gaseous GeMe(OMe)3, name: trimethoxy(methyl)germane
functional: binary-encounter-Bethe (BEB) theory on G0W0 levels//ωB97X-D3(BJ)
remark: not checked against measurements
total electron-impact ionization cross section at 100 eV: 20.3 Å²
total electron-impact ionization cross section at 200 eV: 16.5 Å²
total electron-impact ionization cross section at 500 eV: 9.84 Å²
total electron-impact ionization cross section at 1000 eV: 6.00 Å²

gaseous CHFBrI, name: bromofluoroiodomethane
functional: binary-encounter-Bethe (BEB) theory on G0W0 levels//ωB97X-D3(BJ)
remark: not checked against measurements
total electron-impact ionization cross section at 100 eV: 11.8 Å²
total electron-impact ionization cross section at 200 eV: 9.18 Å²
total electron-impact ionization cross section at 500 eV: 5.32 Å²
total electron-impact ionization cross section at 1000 eV: 3.21 Å²

gaseous AsFBr2, name: dibromofluoroarsine
functional: binary-encounter-Bethe (BEB) theory on G0W0 levels//ωB97X-D3(BJ)
remark: not checked against measurements
total electron-impact ionization cross section at 100 eV: 12.1 Å²
total electron-impact ionization cross section at 200 eV: 9.41 Å²
total electron-impact ionization cross section at 500 eV: 5.43 Å²
total electron-impact ionization cross section at 1000 eV: 3.26 Å²

gaseous TaCl4(dmae), name: tetrachloro(2-dimethylaminoethoxo)tantalum
functional: binary-encounter-Bethe (BEB) theory on G0W0 levels//ωB97X-D3(BJ)
remark: not checked against measurements
total electron-impact ionization cross section at 100 eV: 32.4 Å²
total electron-impact ionization cross section at 200 eV: 25.5 Å²
total electron-impact ionization cross section at 500 eV: 14.9 Å²
total electron-impact ionization cross section at 1000 eV: 8.98 Å²